Calculated properties

According to DFT (r2SCAN), Sb substituting for Sn (site 2 of 3) in Ir5Sn7 (space group I4mm) (1 in 21) has a D(E) averaged from about 0.4 eV below to about 0.4 eV above E_F of 0.335 states/eV per atom.

According to DFT (r2SCAN), a neutral vacant In site (Va_In) (12-fold site) in In3 Ir1 (space group Cmcm) (24-atom cell) has a D(E) averaged from about 0.4 eV below to about 0.4 eV above E_F of 0.402 states/eV per atom.

According to DFT (PBEsol), Nb9 Ni1 Pt17 (space group Imm2) has a D(E) averaged from about 0.4 eV below to about 0.4 eV above E_F of 0.565 states/eV per atom.

According to DFT (PBEsol), a neutral Ni vacancy (next to 8 Ni and 4 Ti) in TiNi5Cu2 (space group I4/mmm) (32-atom cell) has a D(E) averaged from about 0.4 eV below to about 0.4 eV above E_F of 0.849 states/eV per atom.

At the DFT (PBEsol) level, an In dopant on a Si site (In_Si) in Hf5 Si3 (space group P6_3/mcm) (1 in 12) shows a D(E) averaged from about 0.4 eV below to about 0.4 eV above E_F of 0.487 states/eV per atom.

According to mBEEF, Al1 As3 Ga4 N2 (space group Cm) has a D(E) averaged from about 0.4 eV below to about 0.4 eV above E_F of 0.089 states/eV per atom.

According to DFT (r2SCAN), Ag3 Al3 Co1 (space group R3m) has a D(E) averaged from about 0.4 eV below to about 0.4 eV above E_F of 0.354 states/eV per atom, a near-E_F spin polarization of -14.78 % and a highest spin magnetic moment among all atomic sites of 1.759 Bohr magnetons.

According to DFT (PBEsol), a neutral vacant Rh site (Va_Rh) in CsCl-type MnRh (32-atom cell) has a D(E) averaged from about 0.4 eV below to about 0.4 eV above E_F of 0.848 states/eV per atom, a near-E_F spin polarization of 62.05 %, a total spin magnetic moment of the cell of 62.58 Bohr magnetons and a highest spin magnetic moment among all atomic sites of 3.480 Bohr magnetons.

At the hybrid DFT (HSE06) level, an Ag dopant on a Zn site (Ag_Zn) in Ta1 Ti2 Zn6 (space group P6/mmm) (1 in 18) shows a D(E) averaged from about 0.4 eV below to about 0.4 eV above E_F of 0.499 states/eV per atom.

At the hybrid DFT (HSE06) level, As2 In5 N2 Sb1 (space group Cm) shows a D(E) averaged from about 0.4 eV below to about 0.4 eV above E_F of 0.084 states/eV per atom.

At the optB88-vdW level, neutral antisite Ga on the Se sublattice (Ga_Se) (next to 1 Ga and 3 In) in Ga3 In3 Se8 (space group R-3m) (28-atom cell) shows a D(E) averaged from about 0.4 eV below to about 0.4 eV above E_F of 0.241 states/eV per atom.

At the DFT (r2SCAN) level, ZrNi3Ge2 (space group P63/mmc) shows a D(E) averaged from about 0.4 eV below to about 0.4 eV above E_F of 0.600 states/eV per atom.

At the r2SCAN+D3(BJ)-ATM level, Ag1 Au1 La3 (space group Cmcm) shows a D(E) averaged from about 0.4 eV below to about 0.4 eV above E_F of 1.001 states/eV per atom and a La3Au2–La3Ag2 mixing energy (I4/mmm endmembers as reference) of -1.065 meV atom⁻¹.

According to HISS, a Ga dopant on an In site (Ga_In) in L12 Ni3In (1 in 8) (remark: doubtful: the cell isn't fully relaxed) has a D(E) averaged from about 0.4 eV below to about 0.4 eV above E_F of 0.328 states/eV per atom, a near-E_F spin polarization of -31.98 %, a total spin magnetic moment of the cell of 13.23 Bohr magnetons and a highest spin magnetic moment among all atomic sites of 0.629 Bohr magnetons.

At the DFT (PBEsol) level, C2 Cr2 N5 Ti5 (space group R3m) shows a D(E) averaged from about 0.4 eV below to about 0.4 eV above E_F of 0.454 states/eV per atom, a near-E_F spin polarization of 18.43 % and a highest spin magnetic moment among all atomic sites of 1.933 Bohr magnetons.

At the vdW-DF-cx level, a Ga dopant on a Sn site (Ga_Sn) (4-fold site) in Ba1 Ir2 Sn2 (space group Cmme) (1 in 12) shows a D(E) averaged from about 0.4 eV below to about 0.4 eV above E_F of 0.585 states/eV per atom.

At the BEEF-vdW level, a Fe dopant on a Ru site (Fe_Ru) in Co1 Ru1 Ta1 Zn1 (space group F-43m) (1 in 8) shows a D(E) averaged from about 0.4 eV below to about 0.4 eV above E_F of 0.331 states/eV per atom.

According to hybrid DFT (HSE06), an In dopant on a Mo site (In_Mo) in Al5 Mo1 (space group R-3c) (1 in 8) has a D(E) averaged from about 0.4 eV below to about 0.4 eV above E_F of 0.286 states/eV per atom.

According to mBEEF, neutral antisite Ta on the Cu sublattice (Ta_Cu) in Cu2 Ge4 Ta1 Ti1 (space group P4mm) (32-atom cell) has a D(E) averaged from about 0.4 eV below to about 0.4 eV above E_F of 0.317 states/eV per atom.

At the DFT (PBEsol) level, VMoPt14 (space group P4/mmm) shows a D(E) averaged from about 0.4 eV below to about 0.4 eV above E_F of 1.012 states/eV per atom, a near-E_F spin polarization of 4.18 % and a highest spin magnetic moment among all atomic sites of 0.319 Bohr magnetons.

At the DFT (r2SCAN) level, B2 La2 N3 Ni2 Y1 (space group I4/mmm) shows a D(E) averaged from about 0.4 eV below to about 0.4 eV above E_F of 0.393 states/eV per atom.

According to r2SCAN+rVV10, a neutral vacant Zr site (Va_Zr) in Fe1 Ga1 Zr4 (space group P4/mcc) (24-atom cell) has a D(E) averaged from about 0.4 eV below to about 0.4 eV above E_F of 1.078 states/eV per atom.

According to N12, Ge1 Pd1 Pt1 (space group I-4m2) has a D(E) averaged from about 0.4 eV below to about 0.4 eV above E_F of 0.337 states/eV per atom.

At the HISS level, Co2VSiGe (space group Cmcm) (remark: doubtful: the cells may be in different spin or electronic states, so their differences needn't come from the stated change) shows a D(E) averaged from about 0.4 eV below to about 0.4 eV above E_F of 0.259 states/eV per atom, a near-E_F spin polarization of -41.51 % and a highest spin magnetic moment among all atomic sites of 2.385 Bohr magnetons.

At the DFT (PBEsol) level, a Sb dopant on a Hf site (Sb_Hf) (12-fold site) in Hf5 Te4 (space group I4/m) (1 in 15) shows a D(E) averaged from about 0.4 eV below to about 0.4 eV above E_F of 0.520 states/eV per atom.

At the DFT (PBEsol) level, a neutral vacant Si site (Va_Si) (site 2 of 5) in C4 Ge3 Si5 Sn2 (space group P1) (28-atom cell) shows a D(E) averaged from about 0.4 eV below to about 0.4 eV above E_F of 0.162 states/eV per atom.

At the hybrid DFT (HSE06) level, neutral antisite Pd on the Mg sublattice (Pd_Mg) in Mg1 Pd4 Y3 (space group P4/mmm) (32-atom cell) shows a D(E) averaged from about 0.4 eV below to about 0.4 eV above E_F of 0.423 states/eV per atom.

According to DFT (PBEsol), Al3 Ni1 Pt1 (space group P3m1) has a D(E) averaged from about 0.4 eV below to about 0.4 eV above E_F of 0.231 states/eV per atom.

According to TASK, Si2 Ta1 (space group P3_112) (remark: doubtful: the average over energy may be far from the value at the Fermi level itself, and can even change the other way) has a D(E) averaged from about 0.4 eV below to about 0.4 eV above E_F of 0.266 states/eV per atom.

At the DFT (r2SCAN) level, neutral antisite Nb on the Ru sublattice (Nb_Ru) (next to 8 Nb and 6 Ru) in Nb4 Ru5 Zn1 (space group P4/mmm) (40-atom cell) shows a D(E) averaged from about 0.4 eV below to about 0.4 eV above E_F of 0.793 states/eV per atom.

At the MGGAC level, a neutral vacant S site (Va_S) (site 1 of 3) in S3 Sn1 Te1 V1 (space group P3m1) (24-atom cell) (remark: doubtful: the cell, or its vacuum, may be too small for this result) shows a D(E) averaged from about 0.4 eV below to about 0.4 eV above E_F of 0.283 states/eV per atom, a near-E_F spin polarization of 60.41 %, a total spin magnetic moment of the cell of 6.429 Bohr magnetons and a highest spin magnetic moment among all atomic sites of 1.793 Bohr magnetons.

At the rMS-RPBEl level, a Li dopant on an Au site (Li_Au) in Au1 Pt1 Rh1 Ti1 (space group I-4m2) (1 in 8) shows a D(E) averaged from about 0.4 eV below to about 0.4 eV above E_F of 0.559 states/eV per atom.